Simulation summary

Task: estimate the r2SCAN result for N_O in amorphous In-Zn oxide (In:Zn = 1:5) (at an O site originally bonded to Zn at 1.96 Å, Zn at 1.98 Å, Zn at 2.00 Å, In at 2.23 Å) (remark: a learned potential made the glass; not checked against measurements, and a related check on crystals missed; one site in one model; in a larger cell the conduction band may take its electrons).
Answer: reaction energy ΔE for V_O (charge 0) + ½N2 → filled site (charge -1) with EF at the conduction band minimum (negative if favourable) 0.50 eV and reaction energy ΔE for V_O (charge +2) + ½N2 → filled site (charge -1) with EF at the conduction band minimum (negative if favourable) 0.78 eV

Task: estimate the rev-vdW-DF2//r²SCAN+rVV10 result for InMe3 adsorbed on hydroxylated bixbyite Y2O3(111), with 3.1 bridging OH per nm² (coverage 0.52 per nm², intact) (remark: not checked against measurements).
Answer: adsorption energy, negative when adsorption is favourable -1.57 eV

Q: What does transition-state theory on r²SCAN-D4//PBE0-D3(BJ) give for the gas-phase reaction PH2(iBu) → PH3 + Me2C=CH2 (remark: not checked against measurements)?
A: The log10 of the first-order rate coefficient at the high-pressure limit, in s⁻¹, at 200 °C is -15.6, the log10 of the first-order rate coefficient at the high-pressure limit, in s⁻¹, at 300 °C is -10.4 and the log10 of the first-order rate coefficient at the high-pressure limit, in s⁻¹, at 400 °C is -6.8.

Q: What does ωB97M-V//ωB97X-D3(BJ) give for the gas-phase dissociative electron attachment e⁻ + ZrCl(OMe)2 → Zr(OMe)2 + Cl⁻ (remark: not checked against measurements; a ground state's spin is unsure; spin-contaminated)?
A: The thermochemical onset at 0 K is 1.85 eV.

Task: estimate the optB88-vdW//rev-vdW-DF2 result for loss of one H atom from adsorbed CH3CH to the surface, forming CH3C* and H*, on Si-terminated WSi2(112) in the tetragonal phase (remark: not checked against measurements; the surface itself rearranges).
Answer: energy change of the surface reaction, each species adsorbed on its own -0.36 eV

Task: estimate the r²SCAN-D4//ωB97X-D3(BJ) result for cleavage of the IrO2–Cl bond in gas-phase IrO2Cl (remark: not checked against measurements).
Answer: D_0 3.78 eV

Task: estimate the transition-state theory with Eckart tunneling on r²SCAN-D4//ωB97X-D3(BJ) result for the reaction of RhCl(CO)2 with H2O2 to form Rh(OOH)(CO)2 and HCl in the gas phase (remark: the same calculation in ωB97M-V missed its lab check on rates).
Answer: log10 k at 100 °C (high-pressure limit, k in cm³ molecule⁻¹ s⁻¹) -14.2, log10 k at 200 °C (high-pressure limit, k in cm³ molecule⁻¹ s⁻¹) -14.3, log10 k at 300 °C (high-pressure limit, k in cm³ molecule⁻¹ s⁻¹) -14.3 and log10 k at 400 °C (high-pressure limit, k in cm³ molecule⁻¹ s⁻¹) -14.3

Task: estimate the r2SCAN result for Si occupying Co sites at the coincidence-lattice interface of B20-structured CoSi(001) against Ti-terminated TiN(111) (most stable site, one antisite atom per 1.15 nm², matched at 6:15 surface cells, rotated by 0°, TiN strained by 1.5% and -2.4%) (remark: an idealized interface, with no sites tried inside the TiN; the host has moments that may be an artifact; the interface was relaxed in a higher electronic state).
Answer: d_min(Si-Si) from the antisite atom 2.30 Å, r_min(Si-Co), measured from the antisite atom 2.35 Å, r_min(Si-Ti), measured from the antisite atom 2.48 Å, QTAIM charge of the Si antisite atom -0.34 e, Hirshfeld-derived magnetic moment on the antisite Si atom 0.00 Bohr magnetons and volume of the Voronoi cell centered on the antisite Si atom 12.2 Å3